Simulation summary

According to LAK on r²SCAN geometries, a Zn atom (neighbours O at 1.99, 2.00 and 2.00 Å; nearest metal Zn at 2.70 Å; 1.91 Å from the defect) with the most spin in its sphere at an O vacancy holding one H (charge 0; as H on metal; the missing O was bonded to 1 Ga and 3 Zn; nearest metals Zn at 1.7 Å, Zn at 1.9 Å, Ga at 2.1 Å, Zn at 2.2 Å and In at 3.4 Å) in amorphous InGaZnO4 (remark: a learned potential made the glass; it may ionize in a larger cell; this form is never the stable one in HSE06) has a s-channel spin population in the atom's projector augmented-wave sphere of 0.090 electrons, a p-orbital spin population in the atom's PAW sphere of 0.067 electrons and a n_d↑ − n_d↓ in the atom's PAW sphere of -0.010 electrons.